First-principles data

According to GGA-PBEsol, RbNaTeCl₆ [P312] (-3.6% uniaxial strain parallel to [11̄00]) has a strain energy Es of 1.163 meV atom⁻¹ and a uniaxial stress (+ tensile, − compressive) of -0.304 GPa.

At the r²SCAN level, Pd₅Zn [Cmmm] shows an atomic volume of 14.6 Å³/atom.

According to GGA-PBEsol, Ca₃PbS₄ [P4/mmm] (pressure: 8 GPa) (remark: doubtful: two programs disagree under PBEsol) has an average high-frequency dielectric constant of 9.319 and a n_avg (long-wavelength limit, mean over directions) of 3.053.

At the GGA-PBEsol level, Na₂YGaS₄ [I4̄] (remark: doubtful: it relaxed to a cell whose proportions differ from the given one's by over 8%; without LO-TO splitting) shows a highest optical phonon frequency at Γ of 340 cm-1.